DFT results

With rev-vdW-DF2, we obtain for SiF* + H* → HF* + Si* on Ir(100) a F-Si distance in the transition state (breaking bond) of 2.00 Å, a F-H distance in the transition state (forming bond) of 1.07 Å, a magnitude of the transition state's imaginary frequency (rigid slab) of 418 cm-1, a net Bader charge on the adsorbate in the transition state of 1.04 e and a zero-point correction to the forward barrier of -0.03 eV.

Calculations on an isolated [001] nanowire with a diameter of 0.45 nm, made of Pt2Si (No. 139) (6-atom Pt4Si2 repeat unit) with RPBE on rescaled r²SCAN geometries (remark: partly reconstructed from the ideal cut) yield a density of states at the Fermi level (broadened, with the Fermi level inside its gap) of 0.512 states/(eV atom).

Calculations on an O atom (neighbours Zn at 1.84 Å (which has 3 O), Zn at 1.98 Å (4 O), Zn at 2.00 Å (4 O), Zn at 2.02 Å (4 O); 3.3 Å from the defect) at an O vacancy (charge +2; the missing O was bonded to 4 Zn; nearest metals Zn at 2.4 Å, Zn at 2.5 Å, Zn at 2.7 Å, Zn at 2.8 Å and Zn at 3.2 Å) in amorphous Ga-Zn-O with Ga:Zn = 1:2 with r²SCAN with a full core hole (remark: such values missed their lab check; a learned potential made the glass) yield a shift of the onset of the O K-edge absorption (relative to the same atom without the defect) of -0.40 eV and a shift of the centroid of the O K-edge absorption (relative to the same atom without the defect) of 0.37 eV.

With r²SCAN+rVV10, we obtain for Ho-doped monoclinic HfO2 (P21/c) with Ho on 12.5% of cation sites and charge-compensating vacancies on 3.12% of O sites (zero stress, one Hf28Ho4O62 special quasirandom structure (SQS)) an effective coordination number of Ho of 6.6, a mean bond length of Ho of 2.274 Å, an effective coordination number of Hf of 6.5, a mean bond length of Hf of 2.120 Å, an effective coordination number of O of 3.4 and a mean bond length of O of 2.133 Å.

Calculations on subsurface interstitial N under the ferromagnetic Co(0001) surface (the most weakly bound atom of an adsorbed layer of 4.2 N atoms/nm² (2 per cell), with the others left on the surface, most stable site 2.15 to 4.3 Å deep) with rev-vdW-DF2 yield a height of N above the clean surface's top atoms of -2.90 Å, a distance from N to the nearest Co of 1.83 Å, a distance from N to the nearest other N of the layer of 5.49 Å, a Bader charge of N of -1.06 e and a change in the slab's magnetic moment of -3.9 μB.

With HSE06-D3(BJ)//r²SCAN+rVV10, we obtain for the ligand transfer F* + SiCl2(CH3)2 → Cl* + SiFCl(CH3)2, which hands Cl to the added Ga atom (originally bonded to 6 F) on GaF3 (01-12) with one GaF3 unit added (periodic surface cell, 2.01 nm² in area) (remark: not checked against measurements; the product has a lower form) a reaction energy (from the most strongly bound state found to the separated products) of 1.22 eV.

With optB88-vdW on rev-vdW-DF2 geometries, we obtain for an ordered monolayer of the thiol C11H25NS (R-SH → RS* + ½ H2, R = 11-aminoundecyl) on clean Pt(111) (5 molecules per square nanometre, with 1 in the computational cell) (remark: not checked against measurements) a reaction energy per molecule (from the uncoated surface and the gas, negative if favourable) of -2.69 eV.

With rev-vdW-DF2//r²SCAN+rVV10, we obtain for the reaction O-Co(C5H5)* + MeOH → O-Co(OMe)* + CpH (co-reactant's ligand exchange; following O-H* + CoCp2 → O-Co(C5H5)* + CpH; the grafted Co is bonded to one O and one OH of the surface) on α-cristobalite SiO2(101) with 4.9 single silanols per nm² (1.63 nm² cell) (remark: not checked against measurements; its electronic state is in doubt; the reference surface isn't in its lowest form; the reference surface relaxed to a lower form) an adsorption energy before reaction (negative if bound) of -1.44 eV.